Calculated properties

When Li2GeTe2 (space group P-3m1) is calculated with r2SCAN+rVV10, the mean atomic volume is 24.1 Å³/atom.

We ran r2SCAN+rVV10 on Tc4O11F6 (space group P-1) and found that its calculated Kane energy E_P of the lowest direct interband transition is 0.01 eV.

We ran r²SCAN on Rb2U2O7 (space group P2_1/c) and found that its static relative permittivity is 16.5.

We ran r2SCAN+rVV10 on ScNbTe4 (space group P-3m1) and found that its calculated density is 6.38 g cm⁻³, its formation energy with respect to competing phases is 106 meV per atom, its E_coh is 4.28 eV/atom and its electronic density of states at the Fermi level N(E_F) is 0.55 per eV per atom.

When HgSb2O6 (space group P-31m) is calculated with HSE, the mean atomic volume is 13.3 Å³/atom.

We ran r2SCAN+D4 on Ta2O3BrCl3 (space group Cm) and found that its calculated density is 4.89 g cm⁻³ and its formation energy with respect to competing phases is 8 meV per atom.

We ran r²SCAN on Ag5Ba2YS6 (space group C2/m) and found that its net magnetic moment μ is 0.00 μ_B/atom.

When K2UZrO6 (space group Fm-3m) is calculated with LDA (remark: without LO-TO splitting), the maximum zone-center phonon frequency (no LO-TO splitting) is 854 cm^-1.

When LiMgPdIn (space group F-43m) is calculated with r²SCAN, the mean atomic volume is 17.2 Å³/atom.

We ran r²SCAN on RbC4N3 (space group P-1) and found that its net magnetic moment μ is 0.00 μ_B/atom.

We ran r²SCAN on CaPt (space group P63/mmc) and found that its net magnetic moment μ is 0.00 μ_B/atom.

We ran r2SCAN+rVV10 on SrLaIn2As3 (space group P2_1/m) and found that its E_f is -1.06 eV/atom.

We ran r²SCAN on LiIn3Br6 (space group P2_1/c) and found that its optical dielectric constant calculated with r2SCAN is 4.65.

When Dy4B7N7Cl12 (space group P3) is calculated with HSE (remark: 4f levels left out), the calculated VBM–CBM gap is 3.62 eV.

When ScCuBe2 (space group R-3m) is calculated with r²SCAN, the calculated density is 4.21 g cm⁻³, the formation energy with respect to competing phases is 51 meV per atom, the E_coh is 4.06 eV/atom and the electronic density of states at the Fermi level N(E_F) is 0.44 per eV per atom.

We ran r²SCAN on SmO(OH) (space group R3m) and found that its E_f is -2.68 eV/atom.

We ran r²SCAN on La2CoMnO6 (space group C2/m) and found that its mean atomic volume is 11.7 Å³/atom.

When K2NaInP2 (space group Ibam) is calculated with r²SCAN, the static relative permittivity is 11.7.

We ran PBEsol, of the electrons alone, at long wavelengths on double perovskite Sr2ScTaO6 (space group P2_1/c) and found that its refractive index is 2.173 and its Δn is 0.009.

When Cs6HTe2F (space group Fm-3m) is calculated with HSE, the calculated VBM–CBM gap is 3.18 eV.

When NaMgPO4 (space group P2_1/c) is calculated with r²SCAN, the E_f is -2.68 eV/atom.

When NaGe (space group Cmcm) is calculated with GGA-PBEsol, the resistivity ρ at 300 K is 20.6 μΩ cm.

When NaWO3 (space group Im-3) is calculated with r²SCAN, the E_f is -2.29 eV/atom.

We ran GGA-PBE on V2Pd2Ga (space group I4/mmm) and found that its calculated density is 8.87 g cm⁻³, its formation energy with respect to competing phases is 91 meV per atom, its E_coh is 4.45 eV/atom and its electronic density of states at the Fermi level N(E_F) is 0.86 per eV per atom.

When K2CuVO5 (space group P21/m) is calculated with the Bethe-Salpeter equation (on r2SCAN's bands), the BSE-calculated electron–hole binding energy of the lowest-lying spin-singlet exciton is 1.670 eV, the energy of the first bright exciton relative to the lowest singlet exciton is 1161 meV, the offset above S_1 of the lowest singlet exciton that is not optically dark is 736 meV and the singlet–triplet exchange splitting of the lowest exciton is 313.8 meV.

We ran GGA-PBEsol on ScCuSn (space group P63mc) and found that its resistivity ρ at 300 K is 19.0 μΩ cm.

We ran HSE06, of the electrons alone, at long wavelengths on LiAl(CN2)2 (space group C2/m) and found that its Δn is 0.577 and its refractive index is 1.841.

We ran PBE, for the best-conducting or the mean polarisation on cubic SrNbO3 (wavelength: 633, thickness: 10) and found that its energy of the first plasmon for the polarisation of highest conductivity or averaged over polarisations is 2.09 eV.

We ran r²SCAN on ReTcP (space group Pnma) and found that its calculated density is 12.93 g cm⁻³, its formation energy with respect to competing phases is 15 meV per atom, its E_coh is 6.14 eV/atom and its electronic density of states at the Fermi level N(E_F) is 0.48 per eV per atom.

When YZrN2 (space group R-3m) is calculated with r²SCAN, the calculated density is 6.57 g cm⁻³, the formation energy with respect to competing phases is -26 meV per atom, the E_coh is 6.82 eV/atom and the electronic density of states at the Fermi level N(E_F) is 0.23 per eV per atom.

We ran r²SCAN on YPd4In3 (space group Im-3m) and found that its solar absorptivity of a planar surface is 36 %, its plasmonic figure of merit −ε′/ε″ at 633 nm is 1.00, its optical reflectivity at a wavelength of 633 nm is 67 %, its visible light transmittance of a film 10 nm thick is 47 %, its variation of reflectance R with polarisation at 633 nm is 0 points and its ratio of the two largest principal plasma energies (smaller/larger) is 1.

We ran a calculation of effective masses (r2SCAN on HSE06's structure, without spin-orbit coupling) on BN (space group P-6m2) and found that its effective hole mass m_h* along the direction of smallest mass is 0.68 mₑ, its largest principal effective mass of holes is 8.04 mₑ, its separation ΔE between the top valence band and the next lower band at the hole band edge is 3.00 eV, its minimum vertical separation between the two lowest conduction bands near the CBM (r2SCAN) is 5.00 eV and its minimum VB1–VB2 splitting over states near the VBM is 3.00 eV.